First-principles data

compound, space group, functional, remark, result
Pt3Bi4Te2, P31m, r2SCAN+rVV10, -, "plasma frequency 4.83 eV; vF,rms 7.90 ×10⁵ m/s; bulk resistivity × electron mean free path 17.8 ×10⁻¹⁶ Ω m²; minimum plasma frequency 4.37 eV; maximum plasma energy ħω_p 5.04 eV; product of resistivity and electron mean free path along the most favourable axis 16.5 ×10⁻¹⁶ Ω m²"
K2NpF8, I4/mmm, DFT (r2SCAN), -, energy offset ΔE to the next same-spin valence band 1.28 eV; depth of the opposite-spin valence-band top below the VBM 1.38 eV
TaVCr, Imma, DFT (r2SCAN), -, "plasma frequency 4.13 eV; vF,rms 4.60 ×10⁵ m/s; bulk resistivity × electron mean free path 14.1 ×10⁻¹⁶ Ω m²; minimum plasma frequency 3.88 eV; maximum plasma energy ħω_p 4.43 eV; product of resistivity and electron mean free path along the most favourable axis 12.2 ×10⁻¹⁶ Ω m²"
Ca3Cu2O4F2, I4/mmm, r2SCAN+U, -, largest on-site spin moment (sphere-integrated) 0.57 μB
La3Al4Ge6, P-3m1, DFT (r2SCAN), -, ε2^inter(0.5 eV) 48; ε2^inter(0.75 eV) 28; ε2^inter(1 eV) 18; ε2^inter(1.25 eV) 17; ε2^inter(1.5 eV) 20; ε2^inter(2 eV) 14
Sr(O2)Br2, C2/m, r2SCAN+rVV10, -, magnetic moment per atom 0.00 Bohr magnetons per atom
Zr2TaRu5B2, P4/mbm, DFT (r2SCAN), -, B 2p PDOS per atom integrated over occupied states 2.4; occupied B 2p band center relative to the Fermi level -4.00 eV
Na2MnSnS4, C2, r2SCAN+rVV10, -, Mn 3d PDOS per atom integrated over occupied states 5.3; band center ε_3d − E_VBM of occupied Mn states -2.51 eV; Sn 5s PDOS per atom integrated over occupied states 1.2; band center ε_5s − E_VBM of occupied Sn states -8.69 eV; Sn 5p PDOS per atom integrated over occupied states 2.0; S 3p PDOS per atom integrated over occupied states 4.9
SmPt2Si2, P4/nmm, DFT (r2SCAN), "metallic, and in good metals electrons carry most of the heat", B/G ratio 3.21; longitudinal elastic wave velocity (vl) 4.54 km s⁻¹; sound velocity vT (shear mode) 2.13 km s⁻¹; Debye sound velocity vD 2.40 km s⁻¹; characteristic Debye temperature Θ 275 K; lower limit of lattice thermal conductivity 0.73 W/mK
CrCo3, Pmmn, DFT (r2SCAN), -, μ_Cr -2.65 μB
La4SnSeS2, P2/m, r2SCAN+rVV10, -, E_f -2.01 eV atom⁻¹
CaPd5Sn, P4/mmm, DFT (r2SCAN), -, DOS at the Fermi level 0.29 per eV per atom
silver niobium oxide, R-3, DFT (r2SCAN), -, valence-band hole effective mass within the ab plane 4.0 m0; hole effective mass along the c axis 2.1 m0
CaAu10Zn2, Fmmm, DFT (r2SCAN), -, avg. Bader vol. (Ca) 13.8 Å3; avg. Bader vol. (Au) 20.2 Å3; avg. Bader vol. (Zn) 11.4 Å3
CoFe2(PO4)3, R-3c, r2SCAN+U, -, mean atoms-in-molecules (AIM) charge on Co 1.81 e; mean atoms-in-molecules (AIM) charge on Fe 2.05 e; mean atoms-in-molecules (AIM) charge on P 3.90 e; mean atoms-in-molecules (AIM) charge on O -1.47 e
RhZn6, Fm-3m, DFT (r2SCAN), -, DOS at the Fermi level 0.30 per eV per atom
Ti2Ni3In2, R-3m, DFT (r2SCAN), -, E_f -0.32 eV atom⁻¹
SmMoO4Br, P-1, hybrid DFT (HSE06), 4f levels left out, theoretical minimum direct energy gap 3.25 eV
Ni5S8, F-43m, DFT (r2SCAN), -, Ni 3d PDOS at EF (states/eV/Ni atom) 0.41; S 3p PDOS at EF (states/eV/S atom) 0.38
Sc2ZrAl5, I4/mmm, DFT (r2SCAN), -, DOS at the Fermi level 0.37 per eV per atom
Ca8Al2Si, Immm, DFT (r2SCAN), -, Al 3p PDOS per atom integrated over occupied states 3.9; occupied Al 3p band center relative to the Fermi level -1.16 eV; Si 3p PDOS per atom integrated over occupied states 4.3; occupied Si 3p band center relative to the Fermi level -1.97 eV
ScFe5Al7, Imm2, DFT (r2SCAN), -, C11 286 GPa; C12 68.7 GPa; C13 38.2 GPa; C22 291 GPa; C23 32.2 GPa; C33 297 GPa
Sr8Mn3N8, C2/m, DFT (r2SCAN), -, net magnetization 0.032 T; spin polarization of the density of states at the Fermi level -91 %
rock-salt tantalum mononitride, -, DFT (r2SCAN), -, "lightness (L*) 96; a* (CIELAB colour) 2; colour coordinate b* 0.00; CIE 1976 a,b chroma 2"